compound & system & functional & remark & total energy minus that of the AbBcBbA BaAcAaB stacking [meV per unit cell] & interlayer distance between facing atomic planes [angstrom] \\
\hline
a bilayer of MoSiGeN4 (N-Si-N-Mo-N-Ge-N from the bottom) on MoSiGeN4 (N-Ge-N-Mo-N-Si-N from the bottom) midway between AbBcBbA BaAcAaB and AbBcBbA CbBaBbC stacking & sites lettered from the bottom, anions in capitals & LDA & not checked against measurements & 40.65 & 3.108 \\